Calculated properties

Compound  Space group  Case  Theory  Result
AgYO<sub>2</sub>  P6<sub>3</sub>/mmc  -  DFT-r2SCAN  bulk modulus B<sub>0</sub> 116 GPa
SbSiSe<sub>3</sub>  P-31m  -  HSE06+D3  V/N 24.9 A^3/atom
(513̄)-oriented Cs₃TaSb₈ surface  C2  -  r2SCAN+rVV10  surface energy σ 0.19 J m-2
Al<sub>5</sub>CoTe<sub>3</sub>O<sub>18</sub>  P4<sub>2</sub>nm  -  DFT-r2SCAN  shear modulus of elasticity 145 GPa; modulus of elasticity in tension 360 GPa
Ta<sub>12</sub>C<sub>7</sub>N  P1  -  DFT-r2SCAN  density ρ 14.82 g/cm3; formation energy ΔE<sub>cp</sub> relative to the most competing phases 69 meV/atom; cohesive energy (E<sub>coh</sub>) 8.34 eV atom⁻¹; DOS at E<sub>F</sub> 0.50 per eV per atom
Sn<sub>3</sub>AgCa<sub>3</sub>  C2/m  -  r2SCAN, from the Fermi surface  mean plasma frequency 2.50 eV
Mg<sub>4</sub>B<sub>6</sub>O<sub>12</sub>Te  I-43m  (100)-oriented surface  DFT-r2SCAN  surface energy σ 1.37 J m-2
ScYLiNaSeS<sub>3</sub>  R3m  (10-14)-oriented surface  DFT-r2SCAN  surface energy σ 0.61 J m-2
SnSr<sub>3</sub>Se<sub>2</sub>S<sub>2</sub>  P4mm  -  r2SCAN+rVV10  V/N 28.4 A^3/atom
Al<sub>3</sub>Sc<sub>9</sub>O<sub>2</sub>  P-3m1  -  DFT-r2SCAN  bulk modulus B<sub>0</sub> 91 GPa
Zn<sub>5</sub>Cu<sub>9</sub>  R-3m  -  DFT-r2SCAN  V/N 12.2 A^3/atom
Li2PtIn  F-43m  -  DFT-PBEsol  V/N 15.6 A^3/atom